DFT results

With HSE06 hybrid DFT, we obtain for a pair made of vanadium at the Si position and Si on the C site in 4H-SiC (4H polytype, charge -1, spin 1, on the quasi-cubic site of C and the quasi-cubic site of Si, about C3v symmetry, nucleus: Si with 4 C at 1.89 to 1.91 Å, 4.33 Å from the atom with the most spin) (remark: the isotropic part lacks core polarization) an isotropic ²⁹Si hyperfine parameter A_iso of 2.07 MHz and a silicon-29 dipolar hyperfine coupling constant (A∥ − A_iso)/2 of 0.11 MHz.
Calculations on the (Si_N–Hf_Si) defect complex in β-Si3N4 (charge 0, spin 1/2, on the N site with 3 Si at a mean 1.74 Å, about C1 symmetry, nucleus: Si with 4 N at 1.71 to 1.73 Å, 5.14 Å from the atom with the most spin) with HSE06 hybrid DFT (remark: the isotropic part lacks core polarization) yield an isotropic ²⁹Si hyperfine parameter A_iso of -10.9 MHz and a silicon-29 dipolar hyperfine coupling constant (A∥ − A_iso)/2 of -0.85 MHz.
With PBEsol on HSE06 geometries, we obtain for the (Se_Si–Au_Si) defect complex in Si (charge +1, spin 1, about C3v symmetry, nucleus: Si with 4 Si at 2.35 to 2.36 Å, 5.92 Å from the atom with the most spin, mean of 6 alike) (remark: the ground state is unsure; the isotropic part lacks core polarization) an isotropic ²⁹Si hyperfine parameter A_iso of -10.8 MHz and a silicon-29 dipolar hyperfine coupling constant (A∥ − A_iso)/2 of -2.21 MHz.
Calculations on Mn_Si in zinc-blende Si0.5Ge0.5 (an ordered alloy, charge +1, spin 1, about Td symmetry, nucleus: Si with 4 Ge at 2.40 Å, 6.79 Å from the atom with the most spin, mean of 12 alike) with r²SCAN on HSE06 geometries (remark: may be spin-contaminated; the isotropic part lacks core polarization) yield an isotropic ²⁹Si hyperfine parameter A_iso of 0.04 MHz and a silicon-29 dipolar hyperfine coupling constant (A∥ − A_iso)/2 of 0.20 MHz.